Crystal; Space group; Case; Theory; Remark; Result
Mo2W2S5Te3; P3m1; -; LDA; doubtful: the gap is so narrow that the bands may be crossed or inverted; theoretical Eg 0.05 eV
In7GaSe5S3; P3m1; at 4.5 GPa; PBEsol+D3(BJ); -; average volume per atom 24.0 Å³/atom
BaGa2Se4; Cccm; (010) biaxial strain, ε = +0.75%; SCAN; -; direction-averaged hole mass mh (harmonic mean) 0.652 m₀
BaNiO2; P3121; -; TM; -; magnetic moment 0.50 μB/atom
W2VSe4Te2; P3m1; -; rev-vdW-DF2; -; theoretical Eg 0.00 eV
VCd12; Im-3; -; PET-OMat-S (machine-learned potential); -; "Voigt–Reuss–Hill shear modulus 9.18 GPa; E_Hill 25.78 GPa; elastic stiffness coefficient c11 53.45 GPa; elastic stiffness coefficient c12 40.96 GPa; elastic stiffness coefficient c44 11.88 GPa; Voigt-Reuss-Hill Poisson ratio ν_VRH 0.405"
LiYbTe2; R-3m; -; PBEsol; 4f levels left out; theoretical lowest direct band-gap energy E_dir 2.200 eV
CsKCa2As2; P4mm; -; PBEsol; -; compression modulus 23 GPa
B2NSb; R3m; -; PET-OMAD-S (machine-learned potential); -; "elastic stiffness coefficient c11 -67.53 GPa; elastic stiffness coefficient c12 394.7 GPa; elastic stiffness coefficient c13 49.52 GPa; elastic stiffness coefficient c33 426.3 GPa; elastic stiffness coefficient c44 65.68 GPa"
HfTi3SiC2; Cmcm; -; PBEsol; -; ΔHf -0.86 eV/atom
CuPbSeF; P4/nmm; -; optB88-vdW; -; direction-averaged hole mass mh (harmonic mean) 0.872 m₀
ZrW2MoSe3S5; Pm; uniaxial [100] strain of -0.5%; rev-vdW-DF2; -; average volume per atom 19.8 Å³/atom